According to r²SCAN, HfCo6Zn6 in Immm has an occupation n_5d per Hf atom of 3.5, a band center ε_5d − E$_{F}$ of occupied Hf states of -2.58 eV, an occupation n_3d per Co atom of 7.9, a band center ε_3d − E$_{F}$ of occupied Co states of -2.62 eV, an occupation n_3d per Zn atom of 10 and a band center ε_3d − E$_{F}$ of occupied Zn states of -7.54 eV.

According to r²SCAN, SnPtCoSc in F-43m has an ε$_{2}$ at 0.5 eV excluding the intraband (Drude) term of 2.5, an ε$_{2}$ at 0.75 eV excluding the intraband (Drude) term of 1.7, an ε$_{2}$ at 1 eV excluding the intraband (Drude) term of 10, an ε$_{2}$ at 1.25 eV excluding the intraband (Drude) term of 8.8, an ε$_{2}$ at 1.5 eV excluding the intraband (Drude) term of 18 and an ε$_{2}$ at 2 eV excluding the intraband (Drude) term of 31.

At the HSE06 level, TlTe2O6 in Fd-3m shows a theoretical band-gap energy (incl. SOC) of 0.00 eV.

According to r²SCAN, SnIn$_{2}$Ag$_{9}$ in P4/mmm has an average QTAIM atomic volume of Ag of 18.3 Å³, an average QTAIM atomic volume of In of 18.5 Å³ and an average QTAIM atomic volume of Sn of 20.6 Å³.

According to r²SCAN, HfTiPd2 in P21/m has an absolute value of the spin moment μ$_{S}$ at the Ti site (SOC included) of 0.73 μ_B.

At the r²SCAN level, AgPd$_{6}$Ba$_{2}$Sb in C2/m shows an average QTAIM atomic volume of Ba of 27.1 Å³, an average QTAIM atomic volume of Pd of 22.2 Å³, an average QTAIM atomic volume of Ag of 22.4 Å³ and an average QTAIM atomic volume of Sb of 23.6 Å³.

At the r²SCAN level, AlRu$_{5}$Ti$_{4}$ in P4/mmm shows a bulk elastic modulus of 228 GPa.

According to r²SCAN, AuY$_{2}$C in P6$_{3}$/mmc has an unscreened free-carrier plasma energy ħω_p of 2.71 eV, a lowest principal unscreened plasma frequency of 2.19 eV, a lowest plasmon energy of 1.13 eV, a width of the transparency window above the plasmon of 0.00 eV, a percentage of solar radiation absorbed by an opaque slab of 53 % and a luminous transmittance of a 10 nm thick film of 23 %.

According to HSE06, CoFr$_{2}$O$_{3}$ in Cmcm has a theoretical minimum direct band gap of 3.02 eV and a theoretical band-gap energy (incl. SOC) of 2.99 eV.

According to r²SCAN, Co$_{2}$UGe$_{2}$ in I4/mmm has a reflectivity (450 nm) of 44 %, a reflectivity (550 nm) of 45 %, a reflectivity (633 nm) of 48 % and a reflectivity (650 nm) of 48 %.

According to r²SCAN, In$_{3}$Zn$_{4}$Ba$_{2}$Ge in P-4m2 has a width of the photon-energy range with hyperbolic dispersion of 0.00 eV and an absorptive part ε$_{2}$ of the interband dielectric function averaged from 800 to 2500 nm of 31.

According to r²SCAN+U, RbMoO$_{5}$PCl in P4/nmm has an average QTAIM atomic volume of Rb of 28.0 Å³, an average QTAIM atomic volume of Mo of 10.1 Å³, an average QTAIM atomic volume of P of 2.8 Å³, an average QTAIM atomic volume of O of 16.3 Å³ and an average QTAIM atomic volume of Cl of 33.1 Å³.